Calculated properties

zinc-blende magnesium selenide | r²SCAN | mh* (harmonic average over directions): 0.571 m_e
monoclinic Bi2In2STe5 [Pm] | SCAN+rVV10 (remark: doubtful: the gap is so narrow that the bands may be inverted) | mh* (harmonic average over directions): 0.436 m_e
Bi6O8ICl [I4/mmm] | MS1 (remark: doubtful: the result may owe much to the strain of another method's geometry) | mh* (harmonic average over directions): 2.256 m_e
monoclinic MoS6Te4W4 [Cm], 2D sheet, 1 layer | rVV10 (remark: doubtful) | mh* (harmonic average over directions): 0.580 m_e
monoclinic ordered W0.2Mo0.8Se2 [Cm] | rVV10 | mh* (harmonic average over directions): 0.938 m_e
CuSn2GaO4 [C2/m] | LDA | mh* (harmonic average over directions): 1.128 m_e
monoclinic Mg2S5Se3Ta4 [Pm] | r²SCAN | mh* (harmonic average over directions): 0.557 m_e | G_VRH: 57.76 GPa | Hill-averaged Young's modulus: 143.1 GPa | enthalpy of mixing ΔH_mix from the Pnnm end members MgTa2S4 and MgTa2Se4: 8.755 meV/atom | VRH Poisson's ratio: 0.239 | polycrystalline P-wave velocity: 4.798 km s⁻¹
monoclinic GaRhSe3 [P21/m] | TASK (remark: doubtful) | mh* (harmonic average over directions): 1.890 m_e
rhombohedral Cl6SrTh [R-3] | r²SCAN (remark: doubtful) | mh* (harmonic average over directions): 3.725 m_e
tetragonal B2CS [I-42d] | GGA-PBEsol | mh* (harmonic average over directions): 0.335 m_e | G_VRH: 218.0 GPa | Hill-averaged Young's modulus: 492.7 GPa | C11: 461.4 GPa | C12: 83.54 GPa
orthorhombic Ca2GeS4 [Fddd] | LDA | mh* (harmonic average over directions): 0.836 m_e
tetragonal BiMgRb [P4/nmm] | revTPSS | mh* (harmonic average over directions): 0.419 m_e
cubic FeGa3N4 [P-43m] | r²SCAN (remark: not the ground state) | mh* (harmonic average over directions): 0.456 m_e | maximum atom-resolved spin moment: 3.909 μ_B | enthalpy of mixing ΔH_mix from the F-43m end members GaN and FeN: 49.54 meV/atom
Bi3Sb3S4Te5 [P1] | SCAN | mh* (harmonic average over directions): 0.271 m_e
orthorhombic AgI3Pb [Cmc21] | LDA | mh* (harmonic average over directions): 1.415 m_e
KIrSe2 [R-3m] | LDA (remark: doubtful) | mh* (harmonic average over directions): 0.819 m_e